First-principles data

1. ZrNbMo [Imma]: r2SCAN meta-GGA formation energy from the elements -0.08 eV/atom
2. SnCdCu<sub>2</sub>Te<sub>3</sub>S [Cm]: WC (remark: doubtful: it includes the strain energy of another functional's geometry) formation energy from the elements -0.22 eV/atom
3. AlHfC<sub>2</sub> [P4/mmm]: r2SCAN meta-GGA formation energy from the elements -0.17 eV/atom
4. Ga<sub>5</sub>N<sub>4</sub>Sb [Imm2]: r2SCAN meta-GGA formation energy from the elements -0.29 eV/atom